formula  symmetry  case  functional  remark  result
AgGaSe2  Pna21  -  DFT (r2SCAN)  -  directional harmonic mean hole mass ⟨1/m$_h$*⟩⁻¹ 0.279 m₀
AgZn$_2$Ga  P4/mmm  point defect Cu$_{\mathrm{Zn}}$, 1 in 16  hybrid DFT (HSE06)  doubtful  substitution energy -0.2 eV
palladium monotelluride  -  (11$\bar{2}$0)-cut slab, about 10 Å thick, with Pt for the outermost Pd  DFT-PBEsol  -  mean distance to the closest neighbouring atom 2.685 Å; vertical height h between the lowest and highest atoms 8.406 Å; substituent–host nearest-neighbor distance in the film 2.643 Å
W$_3$Mo$_2$S$_5$Se$_5$  Cm  -  HSE06+D3(BJ)  doubtful  average electron effective mass 0.59 m₀
Al$_{5}$Co$_{2}$IrNiPt  Cm, No. 8  -  MACE-MPA-0 (machine-learned potential)  -  G$_H$ 69.74 GPa; modulus of elasticity (Hill average) 186.7 GPa; highest Γ-point phonon frequency of the simulation cell 367.0 cm-1; Poisson's ratio from the Hill-averaged bulk and shear moduli 0.339; polycrystalline P-wave velocity 5.614 km/s; shear sound speed (polycrystalline) 2.772 km/s
Hf$_4$TiN$_5$  I4/m  -  r2SCAN+SOC  doubtful: it includes the strain energy of another functional's geometry  formation energy -1.9 eV per atom
YZn3  Pnma  (001) surface, 5.0 Å film  DFT (LDA)  -  vacuum work function 3.4 eV
PdSnSe$_4$  C2/m  -  HSE06+D3  -  calculated energy gap 0.4 eV
CdI2-type silicon disulfide  -  point defect Rh$_{\mathrm{Si}}$, 1 in 9  DFT (r2SCAN)  doubtful: it includes the strain energy of another functional's geometry  substitution energy 0.4 eV
Zr3Rh2PdAl3  P31m  Co substituting for Rh, 1 in 6  DFT (r2SCAN)  -  electronic density of states near the Fermi level (within about 0.4 eV) 0.466 states/eV per atom
Zr$_2$Ti$_3$Ir  R$\bar{3}$m  point defect Hf$_{\mathrm{Zr}}$, 1 in 8  SevenNet-0 (machine-learned potential)  -  substitution energy 0.0 eV
(110)-oriented Mg$_2$Sc$_2$Pd surface  I4/mmm  4.6 Å film  DFT-PBEsol  -  vacuum work function 3.3 eV
La$_5$Pb$_3$Sb  P6$_3$/mcm  point defect V$_{\mathrm{Sb}}^{0}$, 36-atom cell  DFT-PBEsol  -  electronic density of states near the Fermi level (within about 0.4 eV) 1.000 states/eV per atom
4Hb-tantalum diselenide  P6$_3$/mmc  point defect Au$_{\mathrm{Ta}}$ (site 1 of 2), 6.25% Au  HSE12s  doubtful: the cells may differ in a second way, such as a distortion that only some of them made, so their differences needn't come from the stated change  electronic density of states near the Fermi level (within about 0.4 eV) 0.432 states/eV per atom
zinc aluminate spinel  -  point defect Se$_{\mathrm{Al}}$, 1 in 16  optB88-vdW  -  total spin moment per cell 1 μB; largest single-site spin moment (m$_{max}$) 0.477 μB
VFePt2  Pmmn  (100) surface, 6.4 Å film  DFT (r2SCAN)  doubtful  calculated energy gap 0.0 eV
NbMoS2Se2  Pm  neutral S vacancy (site 1 of 4), 24-atom cell, from the pure elements  rVV10  -  energy of formation 3.5 eV
LuScS$_2$Br$_2$  -  point defect Se$_{\mathrm{Br}}$ (next to 2 Lu) in a sheet, 1 in 12  DFT (r2SCAN)  -  ionization potential 6.9 eV
TiSn$_2$S$_2$Se$_4$  P$\bar{3}$m1  point defect I$_{\mathrm{Se}}$ (next to 3 Ti), 1 in 16  SevenNet-0+D3(BJ) (machine-learned potential)  -  substitution energy -0.3 eV
YWN$_3$  Pm  -  r2SCAN+D3(BJ)  -  calculated maximum bandgap in the neighbourhood of the Fermi energy 1.265 eV; calculated HOMO-LUMO energy gap ΔE$_{HL}$ 1.265 eV
MgSnIn$_4$Se$_8$  R3m  point defect Mg$_{\mathrm{In}}^{0}$ (4-fold site), 28-atom cell  optPBE-vdW  -  electronic density of states near the Fermi level (within about 0.4 eV) 0.197 states/eV per atom
TiFe3C  Pm-3m  W substituting for Ti, 1 in 8  DFT (LDA)  -  electronic density of states near the Fermi level (within about 0.4 eV) 0.650 states/eV per atom
tin telluride  P$\bar{3}$m1  point defect V$_{\mathrm{Sn}}^{0}$, 36-atom cell  DFT-PBEsol  -  electronic density of states near the Fermi level (within about 0.4 eV) 0.243 states/eV per atom
Nb4MoGe3  I4/mcm  (101) surface, 4.5 Å film  SevenNet-0 (machine-learned potential)  -  specific surface energy 1.7 J m⁻²